Cu2HgSiSe4 (I-42m) was studied in r²SCAN, where its G-modulus equals 26 GPa and its Young modulus equals 68 GPa.
The (010) face of Mn3B (Cmcm) was studied in r²SCAN, where its work function φ equals 4.53 eV.
Nb3VO10 (P-4) was studied in HSE06, where its computed minimum direct band gap equals 3.56 eV.
Within r2SCAN+rVV10, PtZn2 (Cmmm) is found to have a density of 12.94 g/cc, a signed distance to the hull of all other phases (positive above) of 44 meV/atom, a cohesive energy of 3.63 eV atom⁻¹ and a density of states at the Fermi level of 0.29 per eV per atom.
Within r²SCAN, Ni2GaAlSi (P3m1) is found to have an atomic volume of 12.9 Å3/atom.
CdZn2I5 (C2/m) was studied in r2SCAN+rVV10 (remark: with spin-orbit coupling), where its signed distance to the hull of all other phases (positive above) equals 41 meV/atom.
Within GGA-PBEsol, hcp Ir (P63/mmc) is found to have a bulk modulus B_0 of 385 GPa. Experiment gives Ir (fcc, Fm-3m) a bulk modulus of 360 GPa.
antiperovskite Fe3InN (Pm-3m) was studied in r²SCAN, where its density equals 8.39 g/cc and its density of states at the Fermi level equals 0.74 per eV per atom.
Na3Co7O14 (Cm) was studied in r2SCAN+U+rVV10, where its bulk modulus B_0 equals 93 GPa.
The (100) face of Hf2SiN4 (Fd-3m) was studied in GGA-PBEsol, where its work function φ equals 4.77 eV.
Ag8Au2Te5Br30 (P-1) was studied in r²SCAN, where its ΔH_f equals -0.39 eV atom⁻¹.
Within r2SCAN+rVV10, zinc chromate (Cmcm) is found to have a ΔH_f of -1.81 eV atom⁻¹.
Bi8Mo7Se14S12 (R3) was studied in r2SCAN+rVV10, where its ΔH_f equals -0.69 eV atom⁻¹.
Be12Hf13Te12 (Pmmn) was studied in r2SCAN+rVV10, where its magnetization M equals 0.00 μ_B/atom.
Na2NiO3 (Fddd) was studied in r2SCAN+U, where its bulk modulus B_0 equals 121 GPa.
Within r²SCAN, Th2Ge3Te (Ama2) is found to have a magnetization M of 0.00 μ_B/atom.